Simulation summary

[HSE06] BaHf₂O₆Ra [P6₃/mmc, No. 194]: volume = 15.9 Å^3/atom